| Formula | System | Theory | Remark | Result |
|---|---|---|---|---|
| hydrolysis of the Si–O bond in the SiO2 cluster model Si(OH)3-OSi(OH)3 by H2O in aqueous solution | in neat water with 3 additional explicit waters, associative route | r²SCAN-D4/SMD//B3LYP-D4 | this method missed its lab check | ΔGRC relative to isolated reactants (T = 25 °C) -9.2 kJ mol⁻¹; ΔG(INT) vs. separated reactants (adduct, 25 °C) 66.1 kJ mol⁻¹; ΔG(separated reactants → product complex) at 25 °C 7.4 kJ mol⁻¹ |
| bare NiSi(010), in the setting Pnma, whose b is the shortest axis | surface Ni atom (bonded to H and 4 Si, and to Al of the adsorbate; 0.2 Å above the adsorbate-free surface's top heavy atom) beside reacted AlMe3 (split into C2H6Al (on Ni and Si) and CH3 (on Si)), coverage 0.89 per nm² | r²SCAN on r²SCAN+rVV10 geometries | the thin slab distorts; the surface is metastable, as it has a lower form; other products may be lower | ground-state partial charge on Ni from Bader analysis -0.55 e; final-state Bader charge of Ni, including the core-hole charge -0.15 e |
| clean Cu(111) | reaction RuO4 → RuO3* + O* at a full inhibitor layer of methanesulfonic acid (bound by MeSO3H → CH3SO3* + ½ H2; 5.4 per nm²), less one molecule per cell,, A = 1.48 nm² per cell | r²SCAN+rVV10 | the inhibitors move aside, over an unknown barrier; the reference layer relaxed to a lower form | transition-state Bader charge of the reacting Cu atom 0.26 e; transition-state Bader charge of the reacting Ru atom 1.65 e; transition-state Bader charge of the reacting O atom -1.00 e |
| a-In–Ga–Zn–O with cation ratio In:Ga:Zn = 2:1:1 | O atom (bonded to 4 In; 2.79 Å from the defect) at interstitial H (charge -1; as H on metal; nearest metals In at 1.7 Å, Zn at 2.3 Å, Ga at 3.0 Å, In at 3.4 Å and In at 3.4 Å) | HSE06 on r²SCAN geometries | such values missed their lab check; a learned potential made the glass; usually not the lowest form at this charge | ¹⁷O quadrupole coupling C_Q (eQV_zz/h) -2.01 MHz |